{"formula": "Mo3Re2S7Te3", "sg": "Cm, monoclinic", "xc": "HSE06+D3(BJ)", "theoretical smallest direct gap [eV]": 0.987}
{"formula": "NaAcPb2S4", "sg": "I4/mmm", "case": "(100) surface, 5.9 Å film", "xc": "HSEsol", "theoretical smallest direct gap [eV]": 2.603}
{"formula": "NaAg2Cl3", "sg": "I4/mmm, tetragonal", "case": "(110) facet, 11.0 Å slab", "xc": "GGA-PBEsol", "theoretical smallest direct gap [eV]": 1.897}
{"formula": "NaTaN2", "sg": "I-42d, tetragonal", "case": "(110) facet, 15.0 Å slab", "xc": "r2SCAN+D3(BJ)-ATM", "theoretical smallest direct gap [eV]": 1.519}
{"formula": "LiZnCl3", "sg": "C2/m, monoclinic", "case": "isolated sheet, 2-layer stack", "xc": "r2SCAN+D3(BJ)", "theoretical smallest direct gap [eV]": 5.218}
{"formula": "ordered SnS0.5Se1.5", "sg": "P2/m, monoclinic", "case": "isolated sheet, 2-layer stack", "xc": "HSE06 hybrid DFT", "theoretical smallest direct gap [eV]": 1.671}
{"formula": "ordered Sn0.5Ge0.5", "sg": "P2_1, monoclinic", "case": "(001) facet, film thickness: 15.1 Å, termination: H", "xc": "GGA-PBEsol", "theoretical smallest direct gap [eV]": 0.677}
{"formula": "SnBiSe3", "sg": "P2_1/m, monoclinic", "case": "(010) facet, 4.0 Å slab", "xc": "HSE06 hybrid DFT", "theoretical smallest direct gap [eV]": 0.273}